Calculated properties

Crystal  Space group  Theory  Result
hafnium tin carbide (Hf3SnC)  No. 63  DFT (r2SCAN)  mean Bader charge (Hf) 1.32 e; mean Bader charge (Sn) -1.63 e; mean Bader charge (C) -2.34 e
SrAg2In4 intermetallic  No. 62  DFT (r2SCAN)  mean Bader charge (Sr) 1.35 e; mean Bader charge (Ag) -0.64 e; mean Bader charge (In) -0.02 e
nickel copper silicide (Ni4CuSi)  No. 12  DFT (r2SCAN)  mean Bader charge (Ni) -0.16 e; mean Bader charge (Cu) 0.06 e; mean Bader charge (Si) 0.57 e
SrIr2Ga9  P6/mmm  DFT (r2SCAN)  mean Bader charge (Sr) 1.42 e; mean Bader charge (Ir) -1.46 e; mean Bader charge (Ga) 0.17 e
Ti2VMo intermetallic  No. 225  DFT (r2SCAN)  mean Bader charge (Ti) 0.96 e; mean Bader charge (V) -0.06 e; mean Bader charge (Mo) -1.87 e
lanthanum gold zinc germanide (La2AuZn4Ge3)  No. 115  DFT (r2SCAN)  mean Bader charge (La) 1.54 e; mean Bader charge (Au) -1.08 e; mean Bader charge (Zn) 0.10 e; mean Bader charge (Ge) -0.80 e
BaPdGa4 intermetallic  No. 51  DFT (r2SCAN)  mean Bader charge (Ba) 1.21 e; mean Bader charge (Pd) -0.97 e; mean Bader charge (Ga) -0.06 e
C24H24Cl6Cu2N4O8  P-1  r2SCAN+rVV10  mean Bader charge (N) -0.71 e; mean Bader charge (H) 0.09 e; mean Bader charge (Cu) 1.19 e; mean Bader charge (C) 0.39 e; mean Bader charge (O) -1.22 e; mean Bader charge (Cl) -0.19 e
Cu4Ag2Au5 intermetallic  No. 12  DFT (r2SCAN)  mean Bader charge (Cu) 0.32 e; mean Bader charge (Ag) 0.12 e; mean Bader charge (Au) -0.30 e
Rb3RuOF5  I4mm  DFT (r2SCAN)  mean Bader charge (Rb) 0.91 e; mean Bader charge (Ru) 1.99 e; mean Bader charge (O) -0.94 e; mean Bader charge (F) -0.75 e
V3Co2Ga2  R-3m  DFT (r2SCAN)  mean Bader charge (V) 0.66 e; mean Bader charge (Co) -0.70 e; mean Bader charge (Ga) -0.29 e
strontium calcium tin sulfide (Sr2CaSnS4)  No. 10  r2SCAN+rVV10  mean Bader charge (Sr) 1.51 e; mean Bader charge (Ca) 1.53 e; mean Bader charge (Sn) 1.06 e; mean Bader charge (S) -1.40 e
lanthanum nickel silicide (LaNi9Si2)  No. 141  DFT (r2SCAN)  mean Bader charge (La) 1.55 e; mean Bader charge (Ni) -0.26 e; mean Bader charge (Si) 0.40 e
As4 Cu2 Hf1 Pd2 Zr2  No. 6  DFT (r2SCAN)  mean Bader charge (Hf) 1.71 e; mean Bader charge (Zr) 1.57 e; mean Bader charge (Pd) -0.50 e; mean Bader charge (Cu) 0.01 e; mean Bader charge (As) -0.97 e
S6 Sr1 Te3  No. 36  r2SCAN+rVV10  mean Bader charge (Sr) 1.59 e; mean Bader charge (Te) 1.03 e; mean Bader charge (S) -0.78 e
As4 Ca3 Si2  No. 14  DFT (r2SCAN)  mean Bader charge (Ca) 1.45 e; mean Bader charge (Si) 0.93 e; mean Bader charge (As) -1.55 e